Relaxed structures from a DFT study of the asymmetric 8.9° tilt grain boundary about [111], (0 1 -1)/(1 5 -6) in fcc Cu

They can include metastable forms and reference structures, such as a clean host or a free molecule. Learned potentials proposed many of the starting structures, and made any amorphous part.

A form of the boundary (Cu293), relaxed in r2SCAN:
293
Lattice="6.1932 0 0.0006 2.0644 16.1562 -0.0037 0.0167 2.4397 33.7834" pbc="T T T"
Cu 4.129 8.078 0
Cu 2.142 9.586 0.023
Cu 2.144 13.994 0.043
Cu 6.222 15.435 0.015
Cu 6.318 11.081 0.083
Cu 4.246 12.549 0.061
Cu 1.96 2.89 1.223
Cu 6.068 4.35 1.191
Cu 4.018 5.826 1.196
Cu 2.012 7.324 1.2
Cu 6.223 8.842 1.244
Cu 4.067 1.439 1.26
Cu 4.235 10.348 1.277
Cu 6.292 13.275 1.342
Cu 4.176 14.722 1.317
Cu 2.056 16.157 1.293
Cu 2.191 11.825 1.354
Cu 1.938 5.092 2.433
Cu 6.097 6.58 2.432
Cu 4.101 8.084 2.432
Cu 6.105 2.17 2.522
Cu 4.01 3.623 2.478
Cu 2.121 9.594 2.465
Cu 2.021 0.727 2.566
Cu 6.329 11.11 2.638
Cu 4.246 12.574 2.626
Cu 2.132 14.003 2.63
Cu 6.205 15.438 2.603
Cu 1.978 7.328 3.643
Cu 6.066 4.368 3.713
Cu 4.004 5.839 3.672
Cu 6.18 8.843 3.671
Cu 4.217 10.362 3.717
Cu 4.058 1.455 3.832
Cu 1.957 2.909 3.771
Cu 6.289 13.294 3.943
Cu 4.161 14.742 3.913
Cu 2.04 16.172 3.883
Cu 2.203 11.861 3.953
Cu 1.929 5.12 4.937
Cu 6.065 6.591 4.889
Cu 4.042 8.084 4.854
Cu 2.05 9.584 4.865
Cu 4.008 3.658 5.009
Cu 2.011 0.764 5.149
Cu 6.101 2.207 5.081
Cu 4.256 12.629 5.242
Cu 2.12 14.04 5.249
Cu 6.189 15.471 5.207
Cu 6.347 11.165 5.283
Cu 1.917 7.355 6.088
Cu 6.076 8.835 6.066
Cu 4.116 10.352 6.076
Cu 6.058 4.427 6.232
Cu 3.977 5.888 6.155
Cu 1.955 2.975 6.318
Cu 4.053 1.52 6.404
Cu 4.144 14.809 6.535
Cu 2.026 16.237 6.481
Cu 6.286 13.359 6.594
Cu 2.242 11.962 6.652
Cu 1.879 9.629 7.222
Cu 3.943 8.144 7.277
Cu 1.908 5.216 7.446
Cu 6.014 6.667 7.359
Cu 4.001 3.759 7.542
Cu 6.098 2.311 7.638
Cu 2.004 0.865 7.736
Cu 6.173 15.569 7.829
Cu 2.105 14.156 7.91
Cu 4.276 12.785 7.966
Cu 6.369 11.335 8.077
Cu 5.958 8.948 8.449
Cu 3.923 10.445 8.363
Cu 1.85 7.484 8.544
Cu 3.942 6.022 8.647
Cu 6.041 4.567 8.755
Cu 1.948 3.122 8.862
Cu 4.049 1.671 8.972
Cu 2.022 16.39 9.084
Cu 4.137 14.96 9.203
Cu 6.282 13.529 9.324
Cu 2.271 12.181 9.437
Cu 1.787 9.813 9.573
Cu 3.892 8.311 9.706
Cu 5.983 6.839 9.832
Cu 1.888 5.398 9.956
Cu 3.988 3.948 10.075
Cu 6.092 2.508 10.195
Cu 2.005 1.072 10.319
Cu 6.181 15.786 10.455
Cu 3.961 10.638 10.641
Cu 2.116 14.381 10.606
Cu 5.973 9.149 10.829
Cu 4.281 13.015 10.795
Cu 6.367 11.567 10.928
Cu 1.85 7.694 10.996
Cu 3.932 6.24 11.141
Cu 6.029 4.793 11.279
Cu 1.939 3.359 11.409
Cu 4.048 1.921 11.543
Cu 2.035 16.655 11.687
Cu 1.921 10.032 11.917
Cu 4.162 15.249 11.857
Cu 6.306 13.817 12.031
Cu 3.952 8.565 12.126
Cu 2.249 12.424 12.21
Cu 6.001 7.096 12.302
Cu 1.885 5.657 12.471
Cu 3.98 4.218 12.614
Cu 6.089 2.791 12.759
Cu 2.015 1.375 12.91
Cu 4.17 10.956 12.915
Cu 6.207 16.107 13.073
Cu 6.103 9.456 13.191
Cu 2.147 14.7 13.252
Cu 1.913 7.988 13.438
Cu 4.284 13.318 13.478
Cu 3.949 6.533 13.628
Cu 6.371 11.871 13.672
Cu 6.027 5.094 13.809
Cu 1.935 3.67 13.967
Cu 4.054 2.246 14.123
Cu 2.095 10.393 14.248
Cu 2.055 16.994 14.289
Cu 4.055 8.911 14.516
Cu 4.19 15.598 14.473
Cu 6.045 7.432 14.749
Cu 6.325 14.179 14.66
Cu 2.24 12.77 14.868
Cu 1.891 5.985 14.988
Cu 3.979 4.549 15.159
Cu 6.093 3.135 15.334
Cu 4.267 11.338 15.265
Cu 2.028 1.731 15.505
Cu 6.218 9.849 15.55
Cu 6.231 16.477 15.679
Cu 1.983 8.356 15.847
Cu 2.171 15.075 15.862
Cu 3.973 6.884 16.091
Cu 4.293 13.677 16.069
Cu 6.03 5.448 16.346
Cu 6.378 12.238 16.268
Cu 1.939 4.028 16.535
Cu 2.18 10.78 16.622
Cu 4.067 2.613 16.712
Cu 4.139 9.294 16.892
Cu 2.074 17.372 16.888
Cu 4.211 15.975 17.072
Cu 6.097 7.807 17.162
Cu 6.339 14.559 17.249
Cu 2.247 13.14 17.438
Cu 1.899 6.35 17.516
Cu 3.985 4.911 17.715
Cu 4.304 11.704 17.693
Cu 6.106 3.512 17.922
Cu 6.294 10.232 17.937
Cu 2.046 2.11 18.105
Cu 2.06 8.738 18.234
Cu 6.249 16.857 18.28
Cu 4.01 7.25 18.519
Cu 2.185 15.453 18.45
Cu 4.299 14.039 18.625
Cu 6.386 12.603 18.797
Cu 6.037 5.818 18.916
Cu 2.232 11.155 19.035
Cu 1.952 4.409 19.124
Cu 4.087 2.989 19.311
Cu 4.222 9.677 19.268
Cu 6.223 1.593 19.495
Cu 6.183 8.195 19.536
Cu 4.223 16.341 19.661
Cu 6.342 14.918 19.817
Cu 2.25 13.494 19.975
Cu 1.907 6.716 20.112
Cu 4.328 12.055 20.156
Cu 3.994 5.27 20.306
Cu 6.365 10.6 20.346
Cu 6.13 3.887 20.532
Cu 2.174 9.131 20.593
Cu 2.07 2.481 20.711
Cu 4.107 7.631 20.869
Cu 6.263 17.213 20.874
Cu 2.189 15.797 21.025
Cu 4.297 14.37 21.17
Cu 6.393 12.931 21.313
Cu 2.276 11.492 21.482
Cu 6.029 6.163 21.574
Cu 4.325 10.023 21.658
Cu 1.971 4.77 21.753
Cu 4.116 3.339 21.927
Cu 6.356 8.556 21.867
Cu 6.243 1.933 22.097
Cu 4.229 16.667 22.242
Cu 6.338 15.229 22.375
Cu 2.248 13.794 22.505
Cu 4.345 12.347 22.643
Cu 6.428 10.893 22.788
Cu 1.91 7.021 22.856
Cu 3.996 5.573 22.989
Cu 2.305 9.439 22.955
Cu 4.317 7.95 23.143
Cu 6.161 4.207 23.178
Cu 2.097 2.802 23.329
Cu 6.272 17.516 23.465
Cu 2.186 16.08 23.589
Cu 4.289 14.639 23.709
Cu 6.39 13.19 23.828
Cu 2.294 11.748 23.952
Cu 4.385 10.276 24.078
Cu 6.491 8.774 24.211
Cu 6.006 6.407 24.347
Cu 1.995 5.059 24.46
Cu 4.141 3.628 24.581
Cu 6.255 2.198 24.7
Cu 4.228 16.917 24.812
Cu 6.329 15.466 24.922
Cu 2.236 14.021 25.029
Cu 4.335 12.566 25.137
Cu 6.427 11.104 25.24
Cu 2.319 9.64 25.335
Cu 4.354 8.143 25.421
Cu 1.908 7.253 25.707
Cu 4.001 5.803 25.818
Cu 6.172 4.432 25.874
Cu 2.105 3.019 25.955
Cu 6.273 17.722 26.048
Cu 2.179 16.277 26.146
Cu 4.277 14.828 26.242
Cu 6.37 13.372 26.338
Cu 2.263 11.921 26.425
Cu 4.335 10.443 26.507
Cu 6.398 8.959 26.562
Cu 6.035 6.626 27.132
Cu 4.133 3.779 27.249
Cu 1.991 5.229 27.19
Cu 6.251 2.351 27.303
Cu 4.225 17.068 27.38
Cu 6.322 15.613 27.466
Cu 4.3 12.7 27.629
Cu 2.22 14.161 27.552
Cu 4.161 8.236 27.708
Cu 2.201 9.753 27.718
Cu 6.36 11.232 27.696
Cu 6.158 4.548 28.535
Cu 4.021 5.959 28.542
Cu 1.93 7.423 28.501
Cu 2.088 3.117 28.577
Cu 6.267 17.823 28.635
Cu 2.176 16.381 28.703
Cu 6.348 13.468 28.847
Cu 4.269 14.93 28.775
Cu 6.227 9.004 28.919
Cu 4.236 10.504 28.93
Cu 2.213 11.997 28.895
Cu 1.988 5.294 29.841
Cu 6.074 6.727 29.831
Cu 6.237 2.416 29.901
Cu 4.116 3.845 29.871
Cu 6.32 15.679 30.013
Cu 4.219 17.132 29.952
Cu 4.06 8.226 30.067
Cu 2.098 9.745 30.113
Cu 6.299 11.26 30.141
Cu 4.273 12.748 30.112
Cu 2.212 14.22 30.071
Cu 1.948 7.478 31.146
Cu 2.072 3.149 31.181
Cu 6.145 4.584 31.154
Cu 4.031 6.013 31.158
Cu 6.256 17.861 31.218
Cu 6.156 8.994 31.319
Cu 4.267 14.965 31.306
Cu 2.173 16.418 31.262
Cu 4.177 10.504 31.352
Cu 2.18 12.008 31.352
Cu 6.339 13.496 31.351
Cu 1.985 5.313 32.442
Cu 6.086 6.762 32.43
Cu 0.029 2.431 32.491
Cu 4.101 3.865 32.467
Cu 4.042 8.24 32.507
Cu 2.055 9.746 32.54
Cu 4.21 17.149 32.524
Cu 6.265 11.263 32.584
Cu 4.26 12.762 32.588
Cu 2.209 14.238 32.593
Cu 6.318 15.697 32.561
Cu 6.133 4.593 33.741
Cu 4.032 6.039 33.723
Cu 1.959 7.507 33.701
Cu 2.055 3.153 33.769
Cu 6.135 9.002 33.761

A form of the boundary (Cu270), relaxed in r2SCAN:
270
Lattice="6.1932 0 0.0012 2.0644 16.1562 0.0077 -2.013 7.9492 31.1666" pbc="T T T"
Cu 6.22 1.119 0.589
Cu 4.206 2.618 0.568
Cu 2.181 4.106 0.576
Cu 6.317 5.577 0.647
Cu 4.195 7.015 0.647
Cu 4.105 15.772 0.623
Cu 2.052 8.438 0.655
Cu 6.113 9.866 0.652
Cu 4.012 11.315 0.67
Cu 1.96 12.783 0.67
Cu 6.124 14.274 0.66
Cu 2.094 1.851 1.8
Cu 6.278 3.359 1.815
Cu 6.172 16.506 1.835
Cu 4.263 4.847 1.851
Cu 1.974 10.594 1.946
Cu 6.086 12.047 1.942
Cu 4.035 13.522 1.914
Cu 2.002 15.01 1.877
Cu 2.18 6.306 1.958
Cu 6.24 7.731 1.965
Cu 4.095 9.163 1.958
Cu -0.025 1.085 3.043
Cu 4.157 2.586 3.017
Cu 2.156 4.087 3.041
Cu 6.107 14.262 3.143
Cu 4.068 15.746 3.089
Cu 4.038 11.332 3.229
Cu 1.965 12.789 3.19
Cu 6.354 5.6 3.268
Cu 4.229 7.048 3.262
Cu 2.081 8.456 3.28
Cu 6.143 9.883 3.257
Cu 2.026 1.818 4.243
Cu 0.013 3.325 4.248
Cu 4.235 4.836 4.29
Cu 6.125 16.489 4.298
Cu 4.036 13.541 4.426
Cu 1.979 15.011 4.361
Cu 2.001 10.629 4.541
Cu 6.105 12.076 4.491
Cu 2.222 6.347 4.62
Cu 6.27 7.759 4.61
Cu 4.12 9.202 4.577
Cu 4.061 2.567 5.441
Cu 2.042 4.054 5.433
Cu 1.974 17.238 5.5
Cu 4.033 15.772 5.573
Cu 1.977 12.846 5.73
Cu 6.099 14.305 5.651
Cu 4.061 11.395 5.806
Cu 4.266 7.126 5.932
Cu 2.1 8.518 5.929
Cu 6.163 9.942 5.874
Cu 0.19 5.673 5.996
Cu -0.126 3.321 6.64
Cu 4.081 4.824 6.619
Cu 1.934 1.858 6.692
Cu 6.07 16.551 6.779
Cu 1.955 15.089 6.867
Cu 4.036 13.634 6.958
Cu 2.021 10.733 7.142
Cu 6.121 12.176 7.053
Cu 4.135 9.299 7.223
Cu 6.286 7.861 7.305
Cu 2.282 6.5 7.391
Cu 1.849 4.154 7.781
Cu 3.945 2.659 7.872
Cu 1.903 17.341 7.973
Cu 3.994 15.894 8.076
Cu 6.084 14.439 8.177
Cu 1.983 12.99 8.282
Cu 4.079 11.545 8.389
Cu 6.181 10.094 8.502
Cu 2.116 8.687 8.621
Cu 4.299 7.335 8.745
Cu 3.918 4.974 8.892
Cu 0.202 5.888 8.852
Cu -0.226 3.483 9.02
Cu 3.929 18.174 9.146
Cu 6.023 16.714 9.275
Cu 1.929 15.262 9.388
Cu 4.03 13.821 9.502
Cu 6.131 12.376 9.621
Cu 2.045 10.946 9.747
Cu 4.165 9.529 9.9
Cu 1.841 4.344 10.129
Cu 0.119 8.096 10.051
Cu 2.282 6.728 10.191
Cu 3.924 2.857 10.297
Cu 1.873 17.542 10.446
Cu 3.969 16.106 10.591
Cu 6.07 14.664 10.717
Cu 1.984 13.23 10.845
Cu 4.099 11.807 10.981
Cu 6.219 10.376 11.129
Cu 4.073 5.204 11.159
Cu 2.157 8.968 11.297
Cu -0.156 3.707 11.391
Cu 4.304 7.587 11.512
Cu 3.948 18.408 11.594
Cu 0.188 6.132 11.675
Cu 6.015 16.961 11.781
Cu 1.917 15.519 11.921
Cu 4.026 14.095 12.063
Cu 6.144 12.67 12.206
Cu 2.076 11.255 12.356
Cu 2.021 4.621 12.452
Cu 4.209 9.855 12.532
Cu 0.153 8.427 12.71
Cu 6.071 19.302 12.705
Cu 2.266 7.017 12.903
Cu 1.894 17.827 12.914
Cu 3.966 16.393 13.12
Cu 6.067 14.965 13.274
Cu 4.247 5.573 13.445
Cu 1.992 13.544 13.425
Cu 4.121 12.14 13.584
Cu -0.024 4.065 13.735
Cu 0.063 10.726 13.747
Cu 2.195 9.319 13.921
Cu 4.01 18.735 14.011
Cu 4.32 7.926 14.133
Cu 0.207 6.477 14.325
Cu 6.027 17.282 14.294
Cu 1.919 15.84 14.467
Cu 4.034 14.431 14.644
Cu 2.161 5.007 14.781
Cu 6.162 13.02 14.806
Cu 2.105 11.613 14.968
Cu 4.24 10.219 15.142
Cu 6.169 19.667 15.077
Cu 0.175 8.799 15.314
Cu 1.933 18.176 15.345
Cu 2.276 7.379 15.5
Cu 3.975 16.741 15.664
Cu 4.317 5.943 15.818
Cu 6.075 15.32 15.85
Cu 2.01 13.901 16.021
Cu 0.082 4.452 16.086
Cu 4.146 12.506 16.196
Cu 0.089 11.1 16.357
Cu 4.09 19.112 16.383
Cu 2.217 9.688 16.519
Cu 4.332 8.28 16.696
Cu 6.044 17.643 16.838
Cu 0.224 6.837 16.869
Cu 1.931 16.193 17.03
Cu 2.241 5.385 17.153
Cu 4.056 14.801 17.243
Cu 6.188 13.393 17.417
Cu 6.274 20.054 17.428
Cu 2.129 11.979 17.579
Cu 4.259 10.575 17.738
Cu 2.004 18.546 17.718
Cu 0.184 9.154 17.889
Cu 2.285 7.727 18.044
Cu 4.357 6.293 18.249
Cu 3.985 17.103 18.261
Cu 0.18 4.818 18.458
Cu 6.098 15.693 18.454
Cu 2.042 14.264 18.631
Cu 4.23 19.498 18.711
Cu 4.175 12.865 18.807
Cu 0.107 11.45 18.957
Cu 2.224 10.024 19.1
Cu 4.333 8.601 19.242
Cu 0.236 7.159 19.383
Cu 6.063 17.987 19.489
Cu 2.303 5.712 19.57
Cu 1.946 16.533 19.652
Cu 6.407 20.412 19.772
Cu 4.093 15.152 19.866
Cu 0.032 13.744 20.034
Cu 2.178 18.915 20.005
Cu 2.152 12.312 20.183
Cu 4.267 10.889 20.318
Cu 0.181 9.456 20.447
Cu 2.282 8.014 20.573
Cu 4.377 6.577 20.717
Cu 2.327 21.263 20.866
Cu 3.969 17.392 20.972
Cu 4.41 19.776 21.035
Cu 6.132 16.024 21.112
Cu 2.086 14.59 21.264
Cu 4.206 13.174 21.416
Cu 0.119 11.743 21.542
Cu 2.221 10.298 21.662
Cu 4.321 8.858 21.775
Cu 0.228 7.405 21.888
Cu 2.321 5.946 22.018
Cu 6.477 20.637 22.143
Cu 6.049 18.232 22.312
Cu 2.333 19.145 22.271
Cu 1.952 16.785 22.418
Cu 4.135 15.432 22.542
Cu 0.07 14.026 22.661
Cu 2.172 12.575 22.774
Cu 4.268 11.129 22.882
Cu 0.167 9.681 22.987
Cu 2.257 8.225 23.087
Cu 4.348 6.778 23.19
Cu 2.306 21.461 23.292
Cu 4.402 19.966 23.383
Cu 3.969 17.619 23.773
Cu 2.116 14.821 23.94
Cu -0.035 16.258 23.858
Cu 4.23 13.387 24.021
Cu 0.13 11.944 24.11
Cu 2.214 10.486 24.206
Cu 4.295 9.031 24.296
Cu 0.181 7.569 24.385
Cu 2.17 19.295 24.545
Cu 6.376 20.799 24.523
Cu 4.317 22.261 24.471
Cu 4.151 15.602 25.234
Cu 1.985 16.994 25.231
Cu 6.061 18.446 25.167
Cu 0.087 14.178 25.289
Cu 4.274 11.273 25.433
Cu 2.19 12.725 25.357
Cu 0.152 9.815 25.512
Cu 2.217 8.347 25.591
Cu 4.277 6.881 25.664
Cu 4.209 20.065 25.73
Cu 2.19 21.552 25.722
Cu 4.029 17.773 26.543
Cu 4.25 13.49 26.623
Cu 2.131 14.918 26.587
Cu -0.019 16.361 26.553
Cu 2.215 10.579 26.738
Cu 0.146 12.043 26.673
Cu 4.272 9.109 26.802
Cu 0.126 7.63 26.866
Cu 2.016 19.283 26.873
Cu 0.045 20.795 26.914
Cu 4.225 22.301 26.92
Cu 2.213 12.787 27.935
Cu 0.107 14.236 27.906
Cu 4.169 15.664 27.883
Cu 2.022 17.072 27.901
Cu -0.103 18.52 27.896
Cu 0.144 9.858 28.02
Cu 4.286 11.331 27.974
Cu 2.183 8.373 28.074
Cu 4.095 20.033 28.123
Cu 2.093 21.533 28.146
Cu 6.276 23.034 28.12
Cu 2.216 10.598 29.249
Cu 0.165 12.072 29.221
Cu 4.277 13.526 29.218
Cu 2.156 14.956 29.206
Cu 0.011 16.389 29.199
Cu 4.07 17.813 29.205
Cu 0.079 7.614 29.328
Cu 4.249 9.11 29.286
Cu 1.988 19.272 29.313
Cu -0.027 20.761 29.348
Cu 4.157 22.269 29.363
Cu 2.146 8.348 30.54
Cu 0.126 9.846 30.504
Cu 4.291 11.336 30.493
Cu 2.239 12.805 30.494
Cu 0.138 14.254 30.512
Cu 4.199 15.682 30.509
Cu 2.056 17.104 30.516
Cu -0.066 18.543 30.517
Cu 4.07 20.013 30.587
Cu 2.044 21.502 30.595
Cu 0.031 23 30.574

A form of the boundary (Cu272), relaxed in r2SCAN:
272
Lattice="6.1932 0 -0.0048 2.0644 16.1562 0.0002 -0.4265 2.5933 31.3671" pbc="T T T"
Cu 6.065 14.261 0.515
Cu 6.277 1.144 0.632
Cu 6.345 5.582 0.648
Cu 4.196 7.012 0.649
Cu 2.026 8.433 0.65
Cu 6.067 9.861 0.639
Cu 3.959 11.315 0.601
Cu 1.893 12.775 0.585
Cu 4.1 15.785 0.618
Cu 4.282 2.642 0.713
Cu 2.248 4.122 0.692
Cu 4.144 0.382 1.801
Cu 6.015 12.037 1.847
Cu 3.974 13.523 1.796
Cu 1.973 15.019 1.8
Cu 6.384 3.4 1.911
Cu 4.316 4.869 1.943
Cu 2.166 6.309 1.946
Cu 4.023 9.155 1.936
Cu 1.901 10.584 1.907
Cu 2.217 1.929 2.04
Cu 6.181 7.726 1.958
Cu 6.265 1.143 3.038
Cu 6.048 14.261 3
Cu 4.067 15.779 3.03
Cu 3.953 11.313 3.148
Cu 1.887 12.779 3.08
Cu 2.323 4.183 3.243
Cu 6.351 5.607 3.217
Cu 6.039 9.85 3.235
Cu 4.336 2.691 3.267
Cu 4.134 7.049 3.251
Cu 1.963 8.45 3.261
Cu 4.077 0.367 4.182
Cu 1.911 15.005 4.225
Cu 3.941 13.527 4.281
Cu 6.525 3.445 4.364
Cu 6.002 12.075 4.371
Cu 4.38 4.986 4.492
Cu 1.889 10.623 4.464
Cu 2.06 6.374 4.583
Cu 3.986 9.156 4.557
Cu 2.343 2.021 4.734
Cu 6.091 7.656 4.655
Cu 6.144 1.078 5.386
Cu 3.933 15.765 5.411
Cu 5.962 14.335 5.476
Cu 1.837 12.863 5.587
Cu 3.924 11.408 5.687
Cu 4.693 2.976 5.81
Cu 2.461 4.393 5.819
Cu 6.011 9.941 5.79
Cu 1.912 8.51 5.884
Cu 4.024 7.009 5.976
Cu 6.191 5.365 6.175
Cu 5.833 16.68 6.526
Cu 0.925 2.882 6.671
Cu 7.946 15.13 6.68
Cu 3.846 13.688 6.787
Cu 5.938 12.24 6.894
Cu 1.837 10.781 7.011
Cu 3.931 9.321 7.12
Cu 6.018 7.839 7.229
Cu 1.919 6.451 7.345
Cu 3.224 2.7 7.52
Cu 3.992 5.101 7.585
Cu 5.666 1.239 7.737
Cu 3.727 16.036 7.811
Cu 5.843 14.559 7.957
Cu 1.753 13.074 8.103
Cu 3.853 11.629 8.22
Cu 5.946 10.177 8.339
Cu 5.624 3.568 8.364
Cu 1.842 8.737 8.474
Cu 3.945 7.337 8.638
Cu 6.051 5.929 8.845
Cu 1.464 2.07 8.9
Cu 1.869 4.478 8.96
Cu 5.716 16.827 9.005
Cu 7.867 15.371 9.16
Cu 3.778 13.944 9.28
Cu 5.872 12.495 9.418
Cu 1.774 11.043 9.559
Cu 3.875 9.619 9.702
Cu 3.713 3.007 9.83
Cu 5.985 8.201 9.867
Cu 1.906 6.763 10.032
Cu 5.718 1.539 10.15
Cu 4.012 5.375 10.25
Cu 3.709 16.225 10.324
Cu 5.81 14.794 10.471
Cu 1.707 13.351 10.624
Cu 6.034 3.941 10.708
Cu 3.802 11.925 10.763
Cu 5.906 10.498 10.915
Cu 1.825 9.066 11.077
Cu 1.753 2.445 11.212
Cu 3.944 7.66 11.259
Cu 3.742 0.977 11.44
Cu 6.072 6.268 11.481
Cu 7.864 15.676 11.636
Cu 1.981 4.843 11.697
Cu 3.746 14.227 11.805
Cu 5.834 12.797 11.968
Cu 1.743 11.369 12.126
Cu 3.968 3.393 12.173
Cu 3.857 9.958 12.289
Cu 5.916 1.914 12.51
Cu 5.982 8.554 12.473
Cu 1.921 7.143 12.668
Cu 3.776 16.585 12.755
Cu 4.039 5.744 12.891
Cu 5.809 15.127 12.957
Cu 6.112 4.32 13.18
Cu 1.681 13.683 13.153
Cu 3.774 12.256 13.328
Cu 5.887 10.843 13.501
Cu 1.899 2.858 13.557
Cu 1.822 9.436 13.682
Cu 3.862 1.371 13.827
Cu 3.955 8.04 13.872
Cu 6.085 6.641 14.08
Cu 1.719 16.047 14.071
Cu 1.996 5.225 14.298
Cu 3.744 14.586 14.302
Cu 5.814 13.151 14.515
Cu 4.037 3.786 14.597
Cu 1.725 11.732 14.703
Cu 6.019 2.315 14.889
Cu 3.85 10.328 14.889
Cu 5.985 8.932 15.08
Cu 3.859 16.983 15.152
Cu 1.927 7.531 15.273
Cu 5.844 15.504 15.403
Cu 4.045 6.126 15.473
Cu 6.129 4.699 15.694
Cu 1.678 14.054 15.673
Cu 3.762 12.627 15.893
Cu 1.963 3.249 15.964
Cu 5.88 11.222 16.093
Cu 3.948 1.77 16.215
Cu 1.821 9.821 16.287
Cu 3.956 8.425 16.477
Cu 1.787 16.438 16.478
Cu 6.082 7.021 16.664
Cu 3.77 14.967 16.77
Cu 1.993 5.602 16.852
Cu 4.063 4.167 17.065
Cu 5.811 13.528 17.068
Cu 6.088 2.706 17.295
Cu 1.722 12.112 17.286
Cu 3.852 10.713 17.495
Cu 3.945 17.382 17.54
Cu 5.985 9.317 17.685
Cu 5.908 15.895 17.81
Cu 1.92 7.91 17.865
Cu 4.033 6.497 18.038
Cu 6.126 5.069 18.214
Cu 1.694 14.433 18.186
Cu 1.998 3.626 18.41
Cu 3.768 13.009 18.475
Cu 4.031 2.168 18.612
Cu 5.886 11.61 18.698
Cu 1.824 10.199 18.893
Cu 1.891 16.839 18.856
Cu 3.95 8.795 19.077
Cu 6.064 7.384 19.24
Cu 3.839 15.359 19.193
Cu 1.973 5.956 19.399
Cu 4.061 4.526 19.561
Cu -0.057 3.077 19.731
Cu 5.826 13.91 19.669
Cu 1.735 12.485 19.885
Cu 4.065 17.776 19.926
Cu 3.863 11.093 20.107
Cu 6.054 16.308 20.155
Cu 5.982 9.687 20.289
Cu 1.901 8.255 20.452
Cu 4.005 6.828 20.603
Cu 6.1 5.402 20.742
Cu 1.773 14.812 20.659
Cu 1.997 3.959 20.896
Cu 4.098 2.528 21.042
Cu 3.795 13.378 21.116
Cu 2.088 17.214 21.216
Cu 5.901 11.99 21.334
Cu 1.822 10.552 21.5
Cu 4.093 15.746 21.536
Cu 3.932 9.134 21.664
Cu 6.033 7.71 21.807
Cu 1.935 6.258 21.948
Cu 4.029 4.809 22.086
Cu -0.06 3.382 22.207
Cu 2.091 1.926 22.361
Cu 5.937 14.275 22.407
Cu 1.756 12.824 22.522
Cu 6.343 16.683 22.467
Cu 3.862 11.416 22.728
Cu 5.965 10.016 22.893
Cu 1.861 8.576 23.028
Cu 2.183 15.185 23.003
Cu 3.953 7.124 23.146
Cu 6.053 5.679 23.263
Cu 1.963 4.194 23.409
Cu 4.08 2.717 23.556
Cu 2.141 17.514 23.63
Cu 3.814 13.652 23.781
Cu 4.583 16.053 23.847
Cu 5.888 12.302 24.021
Cu 1.788 10.914 24.138
Cu 3.876 9.432 24.247
Cu 5.97 7.972 24.356
Cu 1.869 6.512 24.473
Cu 3.961 5.065 24.579
Cu 6.055 3.623 24.682
Cu 6.882 15.871 24.696
Cu 1.974 2.073 24.84
Cu 1.616 13.388 25.191
Cu 3.783 11.744 25.391
Cu 5.895 10.243 25.482
Cu 5.346 14.36 25.547
Cu 1.796 8.812 25.576
Cu 3.114 15.777 25.556
Cu 3.883 7.345 25.68
Cu 5.97 5.89 25.779
Cu 1.845 4.418 25.89
Cu 3.874 2.988 25.956
Cu 1.663 17.675 25.981
Cu 5.464 16.732 26.633
Cu 1.715 11.097 26.712
Cu 3.821 9.597 26.809
Cu 5.746 12.379 26.784
Cu 5.918 8.13 26.902
Cu 3.427 13.767 26.874
Cu 1.805 6.677 26.996
Cu 7.475 15.307 26.997
Cu 5.895 3.748 27.142
Cu 3.866 5.225 27.085
Cu 3.73 18.386 27.185
Cu 1.768 8.903 28.132
Cu 5.843 10.303 28.106
Cu 3.673 11.704 28.115
Cu 1.455 13.146 28.15
Cu 5.484 14.57 28.124
Cu 3.471 16.062 28.099
Cu 3.853 7.44 28.219
Cu 3.74 2.974 28.336
Cu 5.92 5.974 28.286
Cu 7.735 17.61 28.323
Cu 1.759 4.492 28.367
Cu 5.589 16.824 29.326
Cu 3.784 9.598 29.43
Cu 1.626 11.027 29.409
Cu 5.641 12.444 29.421
Cu 3.49 13.884 29.423
Cu 1.792 6.716 29.52
Cu 5.905 8.169 29.46
Cu 1.423 15.352 29.455
Cu 5.834 3.734 29.567
Cu 3.832 5.23 29.57
Cu 3.663 18.371 29.566
Cu 3.707 2.968 30.748
Cu 1.739 8.892 30.728
Cu 5.781 10.32 30.717
Cu 3.611 11.741 30.717
Cu 1.462 13.171 30.719
Cu 5.559 14.631 30.674
Cu 3.525 16.111 30.653
Cu 1.53 17.609 30.734
Cu 5.914 5.978 30.782
Cu 3.848 7.438 30.766
Cu 1.741 4.492 30.852
